Calculated properties

Calculations on VNiAs (space group Pnma) with LDA yield a density of states within about 0.4 eV of the Fermi level of 0.906 states/eV per atom.

Calculations on monoclinic WSn3S6Se2 (space group No. 6) with r2SCAN+rVV10 yield a density of states within about 0.4 eV of the Fermi level of 0.181 states/eV per atom.

With r2SCAN, we obtain for Nb2V2PdIn (space group Cmm2) (-1.6% uniaxial strain along [010]) a density of states within about 0.4 eV of the Fermi level of 0.753 states/eV per atom, an energy relative to the unstrained cell of 3.069 meV/atom and a uniaxial stress, positive in tension of -3.459 GPa.

With AM05, we obtain for monoclinic ordered WGe0.75Si1.25 (space group No. 8) (+3.6% biaxial (010) strain at constant perpendicular cell length) a density of states within about 0.4 eV of the Fermi level of 0.228 states/eV per atom, an energy relative to the unstrained cell of 58.98 meV/atom and a mean in-plane stress, positive in tension of 16.78 GPa.

Calculations on monoclinic Ni4AgPdSn8 (space group No. 12) with vdW-DF-cx yield a density of states within about 0.4 eV of the Fermi level of 0.374 states/eV per atom.

With HSE06, we obtain for trigonal AlBNSb (space group No. 156) a density of states within about 0.4 eV of the Fermi level of 0.206 states/eV per atom.

Calculations on HfCoSi (space group Pnma) (+5.4% shear strain between [001] and [100]) with mBEEF yield a density of states within about 0.4 eV of the Fermi level of 0.650 states/eV per atom.

Calculations on rhombohedral Ni5CuSb2 (space group No. 160) (R3m ordering, 75% unlike pairs) with PBEsol yield a density of states within about 0.4 eV of the Fermi level of 0.692 states/eV per atom and an energy relative to the R-3m order with 100% unlike pairs of 60.39 meV/atom.

Calculations on orthorhombic La3FeAl2O9 (space group No. 65) (+1.6% strain applied along the [010] axis) with PBEsol yield a density of states within about 0.4 eV of the Fermi level of 0.206 states/eV per atom, a spin polarisation near the Fermi level of -76.62 % and a largest spin moment on one atom of 1.051 μB.

Calculations on Ca2PtRhSi2 (space group P21/m) (-0.75% biaxial strain in the (001) plane) with AM05 yield a density of states within about 0.4 eV of the Fermi level of 0.566 states/eV per atom.

With LDA, we obtain for tetragonal MnRh2Cd4 (space group No. 123) a density of states within about 0.4 eV of the Fermi level of 0.604 states/eV per atom and a largest spin moment on one atom of 3.625 μB.

With PBEsol, we obtain for hexagonal PdCu15 (space group No. 187) a density of states within about 0.4 eV of the Fermi level of 0.352 states/eV per atom.

With rev-vdW-DF2, we obtain for MnO4 (space group P2/m) (spins alternating (001) planes) a density of states within about 0.4 eV of the Fermi level of 0.686 states/eV per atom, a largest spin moment on one atom of 0.960 μB and an energy relative to the ferromagnetic start of 40.20 meV per Mn atom.

Calculations on trigonal CoAuCuBi3 (space group No. 164) (-0.8% biaxial strain parallel to (11-20)) with BLYP yield a density of states within about 0.4 eV of the Fermi level of 0.701 states/eV per atom.

With MS-B86bl, we obtain for Heusler HfCo2Sn (space group Fm-3m) a density of states within about 0.4 eV of the Fermi level of 0.220 states/eV per atom, a spin polarisation near the Fermi level of 85.50 % and a largest spin moment on one atom of 1.146 μB.

Calculations on trigonal FeSb2O6 (space group No. 162) (P-31m ordering, 67% unlike pairs) with rMGGAC yield a density of states within about 0.4 eV of the Fermi level of 0.312 states/eV per atom, a spin polarisation near the Fermi level of -94.95 % and a largest spin moment on one atom of 3.794 μB.

With TM, we obtain for trigonal Si9C7 (space group No. 156) a density of states within about 0.4 eV of the Fermi level of 0.199 states/eV per atom.

With HSE06+D3(BJ), we obtain for As10Te3 (space group R-3m) (at 6 GPa) (remark: doubtful) a density of states within about 0.4 eV of the Fermi level of 0.161 states/eV per atom.

With TPSS, we obtain for orthorhombic TiPdGe (space group No. 62) (-1.5% biaxial strain parallel to (100)) a density of states within about 0.4 eV of the Fermi level of 0.443 states/eV per atom.

Calculations on trigonal PdCo3Au3In5 (space group No. 156) with LDA yield a density of states within about 0.4 eV of the Fermi level of 0.797 states/eV per atom, a spin polarisation near the Fermi level of -36.89 % and a largest spin moment on one atom of 0.716 μB.

Calculations on cubic Hf4Ir3RhPt4Zn4 (space group No. 215) with PBEsol yield a density of states within about 0.4 eV of the Fermi level of 0.529 states/eV per atom.

With HISS+SOC, we obtain for orthorhombic La4PtSeS2 (space group No. 65) a density of states within about 0.4 eV of the Fermi level of 0.480 states/eV per atom.

With vdW-DF-cx, we obtain for orthorhombic BaMgZnGa2 (space group No. 22) a density of states within about 0.4 eV of the Fermi level of 0.451 states/eV per atom.

With r2SCAN+D3(BJ), we obtain for monoclinic molybdenum ditelluride (at a pressure of 1 GPa) a density of states within about 0.4 eV of the Fermi level of 0.330 states/eV per atom.